{"formula": "α-quartz GeO2", "sg": "P3121", "case": "germanium-site titanium, charge +1, spin 1/2, about C1 symmetry, nucleus: Ti with 4 O at 1.76 to 1.99 Å, part of the defect, 1.99 Å from the atom with the most spin", "xc": "HSE06", "remark": "a lower, rearranged state exists", "local spin population from Voronoi analysis [electrons]": -0.041, "atomic s spin population ρ_s (PAW sphere) [electrons]": -0.003, "N_p↑ − N_p↓ in the atom's PAW sphere [electrons]": -0.003, "d-projected spin magnetization within the atom's PAW sphere [electrons]": -0.041}
{"formula": "one Ta atom on free-standing monolayer 1H-MoTe2 with O in place of one Te of the upper face", "case": "where it lands from above, in a periodic sheet of 63 atoms", "xc": "r²SCAN+rVV10", "E_HOMO − E_vac (atom side) [eV]": -4.80, "LUMO level, with the atom-side vacuum level as zero [eV]": -4.44}
{"formula": "amorphous indium gallium zinc oxide with an atomic ratio of In:Ga:Zn = 1:4:1", "case": "O atom (of a hydroxyl; neighbours Ga at 1.87 Å (which has 4 O), In at 2.24 Å (6 O), Zn at 2.49 Å (4 O); H at 0.973 Å; 0.97 Å from the defect) at interstitial H (charge +1; as a hydroxyl; nearest metals Ga at 2.3 Å, Ga at 2.6 Å, In at 2.7 Å, Zn at 3.0 Å and Ga at 3.2 Å)", "xc": "LAK on r²SCAN geometries", "remark": "such values missed their lab check; a learned potential made the glass; the sign means little, as η is near 1", "¹⁷O C_Q [MHz]": -5.39, "electric-field-gradient (EFG) asymmetry η": 0.85}
{"formula": "ferroelectric Pca2_1 Hf0.5Zr0.5O2(001) film sandwiched between Ta-terminated TaN(111) electrodes under short-circuit conditions", "case": "8 cation planes thick, ordered alloy, rock-salt TaN strained to fit the film, abrupt single-domain model, polarization counted from cubic fluorite, with 1/2 O removed and 1/2 F added for each outermost cation at its top interface, polarized toward the top interface", "xc": "RPBE on r²SCAN+rVV10 geometries", "remark": "not checked against measurements; an electrode reconstructed; an electrode reconstructed in the reference capacitor", "change in electron barrier height at the top interface relative to the stoichiometric interface [eV]": -0.27}
{"formula": "OH–Si(111) with one OH on every atop site", "case": "band of the O-H stretch of OH bonded to Si (5 modes per cell) at the reacting site before the step O-H* + SiMe3(NMe2) → O-SiMe3* + HNMe2, 1.2 nm² cell", "xc": "PBEsol", "remark": "not checked against measurements; an idealized termination", "surface-normal component of the infrared intensity per cell [km/mol]": 73}
{"formula": "gaseous Si(OMe)3(dmp)", "case": "name: (3-dimethylaminopropyl)trimethoxysilane", "xc": "binary-encounter-Bethe (BEB) theory on Hartree-Fock orbitals with an ωB97M-V threshold", "remark": "not checked against measurements", "⟨σ_ion v⟩ for Maxwellian electrons at kT_e = 2 eV [m³/s]": 6e-16, "⟨σ_ion v⟩ for Maxwellian electrons at kT_e = 3 eV [m³/s]": 4.7e-15, "⟨σ_ion v⟩ for Maxwellian electrons at kT_e = 5 eV [m³/s]": 3.3e-14, "⟨σ_ion v⟩ for Maxwellian electrons at kT_e = 10 eV [m³/s]": 1.9e-13}
{"formula": "a-Ga-Zn-O (cation ratio Ga:Zn = 2:1)", "case": "O atom (neighbours Zn at 1.88 Å (which has 4 O), Zn at 1.91 Å (4 O), Zn at 1.95 Å (5 O); 2.32 Å from the defect) at an O vacancy (charge 0; the missing O was bonded to 2 Ga and 2 Zn; nearest metals Ga at 1.4 Å, Ga at 1.6 Å, Zn at 2.1 Å, Zn at 2.6 Å and Ga at 3.4 Å), 1 eV broadening, energy scale calibrated to ZnO's measured peak", "xc": "r²SCAN with a full core hole", "remark": "not checked against measurements; a learned potential made the glass", "O K-edge σ_abs at peak 1 of 4 [Mb]": 1.01, "O K-edge XAS peak cross-section (peak 2 of 4) [Mb]": 0.54, "oxygen K-edge X-ray absorption cross section at peak 3 of 4 [Mb]": 0.54, "O K-edge XAS intensity at the top of peak 4 of 4 (as a cross section) [Mb]": 0.50}
{"formula": "beta-SiC", "case": "carbon antisite on the silicon site adjacent to carbon-site oxygen, 3C polytype, charge +2, C3v symmetry, local vibrational mode: the only one, 2-fold degenerate", "xc": "PBEsol at r²SCAN's lattice", "remark": "may lie within the host's longitudinal optical band", "harmonic frequency ω [cm⁻¹]": 1032}
{"formula": "amorphous In-Ga-Zn oxide (In:Ga:Zn = 1:2:1)", "case": "O atom (bonded to 1 In, 1 Ga and 1 Zn; to 1 In, 2 Ga and 1 Zn without the defect; 3.26 Å from the defect) at an O vacancy holding one H (charge -1; as H on metal; the missing O was bonded to 1 In, 1 Ga and 1 Zn; nearest metals Zn at 1.7 Å, Ga at 1.9 Å, In at 2.6 Å, Ga at 3.0 Å and Ga at 3.4 Å)", "xc": "r2SCAN", "remark": "not checked against measurements; a learned potential made the glass; it may ionize in a larger cell; metals trap two of the electrons, and in HSE06 such forms are almost never as stable as charge +1; without the cell's charged background, about 0.2 eV higher per unit of positive charge; with the core hole its sign may differ", "initial-state O 1s core-level binding energy shift relative to the O average in the defect-free film [eV]": -0.36, "O 1s binding energy shift in the initial-state approximation, relative to the same atom without the defect [eV]": -0.64}
{"formula": "reaction AlH3(N(CH3)3)* → AlH2(N(CH3)3)* + H* on Al-terminated RuAl(100) precovered with 13.0 F per nm²", "case": "1.07 nm² cell", "xc": "harmonic transition-state theory on RPBE//rev-vdW-DF2", "remark": "the layer rearranges into a higher form than its reference, and a lower one may exist; an adsorbed state may be short-lived; the surface itself rearranges; no saddle, as the path falls straight to the products; may be too fast, as any rise to the separated fragments isn't counted", "decadic logarithm of the forward rate coefficient in s⁻¹ at 200 °C": 13.0, "decadic logarithm of the forward rate coefficient in s⁻¹ at 300 °C": 13.1, "decadic logarithm of the forward rate coefficient in s⁻¹ at 400 °C": 13.1}
{"formula": "C", "sg": "Fd-3m", "case": "Mg on C's site next to S on C's site, charge -1, spin 1/2, about Cs symmetry, nucleus: Mg with 9 C at 1.80 to 2.34 Å and 1 S at 2.12 Å, part of the defect, 2.12 Å from the atom with the most spin", "xc": "DD-PBE0 on HSE06 geometries", "remark": "this charge is never the stable one; probably depends on the cell's size; the isotropic part lacks core polarization", "isotropic HFCC of magnesium-25 [MHz]": 0.30, "axial component b of the ²⁵Mg hyperfine tensor (A_∥ = A_iso + 2b) [MHz]": -0.11}
{"formula": "gaseous MoCl4(PMe3)", "case": "name: tetrachloro(trimethylphosphine)molybdenum", "xc": "binary-encounter-Bethe (BEB) theory on G0W0 levels//ωB97X-D3(BJ)", "remark": "not checked against measurements", "total electron impact ionisation cross-section at 10 eV [Å²]": 0.271, "total electron impact ionisation cross-section at 12 eV [Å²]": 1.35, "total electron impact ionisation cross-section at 15 eV [Å²]": 5.44, "total electron impact ionisation cross-section at 20 eV [Å²]": 13.3, "total electron impact ionisation cross-section at 30 eV [Å²]": 23.7, "total electron impact ionisation cross-section at 50 eV [Å²]": 31.5}
{"formula": "the reaction SiH3Cl* → SiH3* + Cl* on Co/Si-terminated CoSi(100) precovered with 8.5 Cl per nm²", "case": "1.17 nm² cell", "xc": "harmonic transition-state theory on r²SCAN+rVV10//rev-vdW-DF2", "remark": "the same calculation in rev-vdW-DF2 missed its lab check on clean surfaces' barriers; the surface itself rearranges; the layer rearranges into a higher form than its reference, and a lower one may exist; the saddle has no imaginary mode on a rigid slab; the slab's lower magnetic state isn't used", "log10(k_rev/s⁻¹) at 300 °C, per site at unit coverages": -5.2}
{"formula": "gas-phase reaction Ru(C2H5)Cp(CO)2 + cyclo[OSiH2OSiH2OSiH2OSiH2] → Ru(OSiH2OSiH2OSiH2OSiH2CH2CH3)Cp(CO)2", "case": "second reactant: a molecular model of a siloxane ring of four Si; surface modeled: silica", "xc": "transition-state theory with Eckart tunneling on r²SCAN-D4//ωB97X-D3(BJ)", "remark": "not checked against measurements", "log₁₀ of the second-order rate constant (cm³ molecule⁻¹ s⁻¹) in the infinite-pressure limit at 100 °C": -49.8, "log₁₀ of the second-order rate constant (cm³ molecule⁻¹ s⁻¹) in the infinite-pressure limit at 200 °C": -42.9, "log₁₀ of the second-order rate constant (cm³ molecule⁻¹ s⁻¹) in the infinite-pressure limit at 300 °C": -38.3, "log₁₀ of the second-order rate constant (cm³ molecule⁻¹ s⁻¹) in the infinite-pressure limit at 400 °C": -35.0}
{"formula": "gas-phase protolysis Nb((CH3)3CN)(N(CH3)2)3 + CH3CH(CH3)OH → Nb(CH3CH(CH3)O)((CH3)3CN)(N(CH3)2)2 + HN(CH3)2", "xc": "ωB97X-D3(BJ)", "reacting Nb-N bond length in reactant 1 [angstrom]": 2.00, "MBO of the reacting Nb–N bond in reactant 1": 0.85, "Nb Hirshfeld charge (first reactant) [e]": 0.78, "separation between the H and O atoms of the second reactant's reacting bond [angstrom]": 0.96, "BO_Mayer(H–O) of the reacting bond in reactant 2": 0.98}
{"formula": "antiparallel bilayer of H-WTe2 in AbA CbC stacking", "case": "sites lettered from the bottom, anions in capitals", "xc": "r²SCAN+rVV10", "remark": "not checked against measurements", "energy difference ΔE with respect to the AbA BaB stacking order [meV per unit cell]": 40.36}